Calculated properties

Task: estimate the r2SCAN result for hexagonal Fe3Mo2Ta2 (P6/mmm).
Answer: net magnetic moment 0.00 μB per atom

Task: estimate the r2SCAN+rVV10 result for orthorhombic Y(OH)F2·H2O (Pnma).
Answer: net magnetic moment 0.00 μB per atom

Task: estimate the r2SCAN+U result for monoclinic FeTl2KF6 (C2/m) (remark: the magnetic order is undecided).
Answer: largest atomic moment 4.08 μB, magnetisation 0.00 T and lead of parallel spins over the best other order 0.0 meV per magnetic atom

Experiment gives EuO (Fm-3m) a saturation moment per atom of 3.4 μB (NaCl type, 0 K).
Task: estimate the PBE result for rock-salt EuO.
Answer: net magnetic moment 3.48 μB per atom